{"formula": "monoclinic SnGe3Se3Te", "sg": "Pm, #6", "xc": "SCAN", "remark": "doubtful", "mean electron effective mass [electron masses]": 0.23}
{"formula": "rhombohedral Li2TaVO6", "sg": "R3, #146", "case": "in the Li2TaNbO6 lattice", "xc": "PBEsol", "remark": "doubtful", "mean electron effective mass [electron masses]": 2.15}
{"formula": "cubic Tl3TaSe4 (thallium tantalum selenide)", "sg": "I-43m, #217", "xc": "revTPSS", "mean electron effective mass [electron masses]": 0.57}
{"formula": "orthorhombic InAlPAs", "sg": "Pmm2, #25", "case": "applied [100]–[001] shear of +3%", "xc": "rSCAN", "mean electron effective mass [electron masses]": 0.30}
{"formula": "In3P2As", "sg": "Cm", "xc": "LDA", "remark": "doubtful: the gap is so narrow that the bands may be inverted", "mean electron effective mass [electron masses]": 0.02}
{"formula": "perovskite potassium tantalate", "xc": "vdW-DF", "mean electron effective mass [electron masses]": 0.42, "experiment": "electron mass = 0.5 m_e (density-of-states, degenerate n-type, Schottky barrier tunnelling)"}
{"formula": "hexagonal SiO2 (silica)", "sg": "P6222, #180", "xc": "WC", "remark": "doubtful: the result may have an error that comes from the set-up or the analysis", "mean electron effective mass [electron masses]": 1.47, "experiment": "SiO2 (amorphous): electron mass = 0.5 m_e (film, tunnelling effective mass, thermally grown thin oxide, Fowler-Nordheim tunnelling)"}
{"formula": "monoclinic ScYSi2O7", "sg": "C2, #5", "xc": "PBEsol", "mean electron effective mass [electron masses]": 1.94}
{"formula": "trigonal GeBiSb3S7", "sg": "P3m1, #156", "xc": "rVV10", "mean electron effective mass [electron masses]": 0.21}
{"formula": "InGaScAlO6", "sg": "Cm", "case": "-1.2% biaxial strain in the (001) plane", "xc": "PBEsol", "mean electron effective mass [electron masses]": 0.34}
{"formula": "tetragonal KInSe2", "sg": "P-4m2, #115", "xc": "optB88-vdW", "mean electron effective mass [electron masses]": 0.19}
{"formula": "monoclinic Bi2TaSbO8", "sg": "Cm, #8", "case": "biaxially strained by +0.75% in the (010) plane", "xc": "PBE", "mean electron effective mass [electron masses]": 1.01}
{"formula": "monoclinic ZrPtS4", "sg": "P2/m, #10", "case": "biaxially strained by +0.75% in the (100) plane", "xc": "r2SCAN", "mean electron effective mass [electron masses]": 0.46}
{"formula": "trigonal ordered Ga0.5Al0.5N", "sg": "P3m1, #156", "case": "under uniaxial strain of +2% in the [0001] direction", "xc": "MS2", "mean electron effective mass [electron masses]": 0.22}
{"formula": "B2NP", "sg": "R3m", "xc": "r2SCAN", "mean electron effective mass [electron masses]": 0.40}
{"formula": "tetragonal Pb2HfTiO6", "sg": "P4/mmm, #123", "xc": "r2SCAN+rVV10", "remark": "doubtful", "mean electron effective mass [electron masses]": 0.78}
{"formula": "cubic PbTiO3", "sg": "Pm-3m", "xc": "optB88-vdW", "remark": "doubtful", "mean electron effective mass [electron masses]": 0.68}
{"formula": "trigonal LaScO3 (lanthanum scandate)", "sg": "P3m1, #156", "xc": "PBE", "mean electron effective mass [electron masses]": 1.04}
{"formula": "hexagonal BN (boron nitride)", "sg": "P-6m2, #187", "case": "+4.5% (0001) biaxial strain, out-of-plane dimension fixed", "xc": "LDA", "remark": "doubtful", "mean electron effective mass [electron masses]": 0.97}
{"formula": "monoclinic ordered Si0.5Ge0.5", "sg": "P21/m, #11", "case": "+2.4% (001) biaxial strain, out-of-plane dimension fixed", "xc": "GFN1-xTB (tight binding)", "remark": "doubtful: the gap is so narrow that the bands may be inverted", "mean electron effective mass [electron masses]": 0.19}
{"formula": "tetragonal K2La2Sn3O10", "sg": "I4/mmm, #139", "xc": "PBE", "mean electron effective mass [electron masses]": 0.32}
{"formula": "WMoSSe3", "sg": "P3m1", "xc": "GFN1-xTB (tight binding)", "remark": "doubtful: it relaxed to a cell whose proportions differ from the given one's by over 8%", "mean electron effective mass [electron masses]": 0.84}
{"formula": "Sb2OTe2", "case": "atomically thin sheet, in-plane strain: +1.5%, biaxial", "xc": "PBE", "mean electron effective mass [electron masses]": 0.85}
{"formula": "orthorhombic ordered Ge0.5Si0.5O2", "sg": "C2221, #20", "xc": "PBEsol", "mean electron effective mass [electron masses]": 0.52}